compound  symmetry  system  method  result
orthorhombic BiFe$_{2}$SbO$_{8}$  Immm  uniaxial strain ε = +2.4% along [100]  TASK  largest atomic spin magnetic moment 4.261 μ_B
tetragonal ULi$_{3}$O$_{4}$  I4/mmm  uniaxial strain ε = +3% along [100]  PBEsol+SOC  largest atomic spin magnetic moment 0.892 μ_B; maximum absolute m$_{orb}$ over all atomic sites 1.184 μ_B
tetragonal VRb$_{2}$F$_{4}$  I4/mmm  biaxial ε$_{∥}$ = +0.5%, (001) plane  EV93  largest atomic spin magnetic moment 2.694 μ_B
CsErS2  R-3m  -  WC  largest atomic spin magnetic moment 2.710 μ_B